Simulation summary

| compound | system | method | remark | r(Al···Cl) of the scissile bond in the transition structure [angstrom] | imaginary frequency of the transition state (magnitude, rigid slab) [1/cm] | net Bader charge of the adsorbate at the transition state [e] | ZPE correction to the forward barrier [eV] |
|---|---|---|---|---|---|---|---|
| the reaction Al(Me-amd)Cl2* → Al(Me-amd)Cl* + Cl* on Al/Cu-terminated η2-CuAl(001) (axes b < c < a) | Me-amd: N,N'-dimethylacetamidinate | rev-vdW-DF2 | - | 3.28 | 50 | -1.66 | -0.02 |
| reaction Al(iPr-amd)Cl2* → Al(iPr-amd)Cl* + Cl* on Al-terminated NiAl(100) | iPr-amd: N,N'-diisopropylacetamidinate | rev-vdW-DF2 | - | 3.19 | 80 | -3.16 | -0.03 |
| elementary step AlCl₂F* → AlClF* + Cl* on D0₂₃-type ZrAl₃(110) with Al termination | - | rev-vdW-DF2 | - | 2.99 | 84 | -1.43 | -0.01 |
| reaction Al(iPr-amd)Cl* → Al(iPr-amd)* + Cl* on Al-terminated Ni2Al3(10-11) | iPr-amd: N,N'-diisopropylacetamidinate | rev-vdW-DF2 | - | 3.07 | 62 | -1.30 | 0.01 |
| elementary step Al(CH₃)₂Cl* → Al(CH₃)₂* + Cl* on the Al-terminated (100) surface of RuAl at a preadsorbed Al coverage of 14.9 nm⁻² | cell cross-section 1.07 nm^2 | rev-vdW-DF2 | the layer is metastable | 3.35 | 67 | -0.32 | -0.02 |